Simulation summary

When a lanthanum atom occupying a hafnium lattice site neighboring a zirconium atom occupying a hafnium lattice site in monoclinic hafnium(IV) oxide (charge +1, spin 1, about C1 symmetry, nucleus: O with 1 Zr at 2.09 Å, 2 Hf at 2.11 to 2.25 Å and 1 O at 2.29 Å, 2.29 Å from the atom with the most spin) is calculated with DFT-HSE06, the isotropic ¹⁷O HFCC is -27.0 MHz, the anisotropic ¹⁷O hyperfine coupling constant b (A∥ = a + 2b) is -35.0 MHz, the nuclear quadrupole coupling constant of ¹⁷O is -7.21 MHz, the electric field gradient asymmetry parameter is 0.22, the Voronoi atomic spin population ρ is 0.438 electrons and the net s-electron spin within the atom's projector augmented-wave sphere is 0.010 electrons.
We ran PBEsol on HSE06 geometries on a nitrogen atom occupying an oxygen lattice site neighboring a silicon atom occupying an aluminum lattice site in theta-aluminum(III) oxide (charge +1, spin 1/2, on the Al site with 4 O at a mean 1.77 Å and the O site with 3 Al at a mean 1.79 Å, about C1 symmetry, nucleus: O with 3 Al at 1.76 to 1.88 Å, 2.73 Å from the atom with the most spin) and found that its isotropic ¹⁷O HFCC is -0.81 MHz, its anisotropic ¹⁷O hyperfine coupling constant b (A∥ = a + 2b) is -4.15 MHz, its nuclear quadrupole coupling constant of ¹⁷O is 2.60 MHz and its Voronoi atomic spin population ρ is 0.023 electrons.